InGaZnO4 in a low-density amorphous state at 5.24 g/cm³, O atom (bonded to 2 In and 1 Zn at 1.86 to 2.09 Å), pristine structure from quench run 4
functional: LAK on r2SCAN geometries
remark: such values missed their lab check; a learned potential made the glass
quadrupole coupling C_Q of ¹⁷O: -4.59 MHz